Simulation summary

crystal & space group & measured & functional & mean electron mass [m_e] \\
\hline
β-InSe & - & InSe (phase not stated): electron mass 0.143 m_e & r²SCAN & 0.12 \\
AgBr$_6$CuTe & R3 & - & r2SCAN+D4 & 3.15 \\
Cl$_2$NbS$_2$ & C2/m & - & r²SCAN & 1.90 \\
GaPSe$_3$ & R$\bar{3}$ & - & r²SCAN & 0.64 \\
In$_4$O$_7$V$_2$ & P$\bar{3}$m1 & - & r2SCAN+rVV10 & 1.84 \\
As$_2$Te$_3$ & P2$_1$/c & electron mass 0.36 m_e (density-of-states) & r²SCAN & 0.71 \\
BrNbTe$_4$ & C2/c & - & r2SCAN+D4 & 0.70 \\
Mo2B2TeSe5 & P3m1 & - & r2SCAN+D4 & 0.78 \\
ilmenite-type O$_3$SiZn & R$\bar{3}$ & - & r²SCAN & 0.37 \\
CdIn$_2$Se$_4$ & P$\bar{4}$2m & electron mass 0.15 m_e (α, 300 K, thermoelectric power) & r²SCAN & 0.17 \\
Bi$_4$O$_{24}$SbSr$_8$Ta$_3$ & P$\bar{1}$ & - & r²SCAN & 0.51 \\
BIn$_3$O$_6$ & R3 & - & r²SCAN & 0.28 \\
Cl$_2$Zr & P6$_3$/mmc & - & r2SCAN+D4 & 0.86 \\
ordered Ta$_{0.5}$Nb$_{0.5}$SeCl & P3m1 & - & r²SCAN & 0.75 \\
ordered BiOI$_{0.5}$Cl$_{0.5}$ & P4mm & - & r2SCAN+rVV10 & 0.39 \\
rhombohedral double perovskite Ba$_2$BiO$_6$Sb & - & - & r²SCAN & 0.37 \\
Ga2PSe & P-3m1 & - & r²SCAN & 0.13 \\
AlSbSeZn & Pmn2$_1$ & - & r²SCAN & 0.14 \\
Li4AgCl5 & I4/mmm & - & r2SCAN+rVV10 & 0.58 \\
ZrBr2 & R3m & - & r²SCAN & 0.69 \\
Bi2IBr & C2/m & - & r2SCAN+D4 & 0.22 \\
AlGaHfS$_5$ & P$\bar{3}$m1 & - & r2SCAN+rVV10 & 0.54 \\
PtS$_2$ & P$\bar{3}$m1 & - & r²SCAN & 0.32 \\
AlBa$_2$O$_6$Sb & Fm$\bar{3}$m & - & r²SCAN & 0.29 \\